Simulation summary

When BaVP2O8 in C2/m is calculated with r²SCAN+U and HSE06, the static k value is 11.9.

When hole transport in AuAgBaSiTe4 in C2 is calculated with r²SCAN+SOC (remark: The undoped crystal's own electrons and holes change the coefficient by 10 μV/K or more up to 10¹⁸ per cm³ at 300 K, up to 10¹⁹ at 600 K and up to 10¹⁹ at 900 K, and the second set's often at heavier doping and lower temperature too. Those values hang on the gap, and on giving electrons and holes the same relaxation time. r2SCAN usually makes a gap too narrow. HSE06 gives these bands a gap of 0.44 eV), the thermopower at 600 K for a doping level of 1e+18 cm⁻³ is 62 uV/K, the thermopower at 600 K for a doping level of 1e+19 cm⁻³ is 248 uV/K and the thermopower at 600 K for a doping level of 1e+20 cm⁻³ is 134 uV/K.